- amorphous InGaZnO<sub>4</sub> cooled from the melt at 3 K/ps, In atom (bonded to 5 O; to 6 O without the defect; 2.54 Å from the defect) at interstitial H (charge +1; as a hydroxyl; nearest metals Ga at 2.3 Å, In at 2.5 Å, In at 2.8 Å, In at 3.1 Å and Zn at 3.2 Å): LAK on r²SCAN geometries (remark: such values missed their lab check, which had only other elements; a learned potential made the glass) quadrupole coupling C_Q of ¹¹⁵In -126 MHz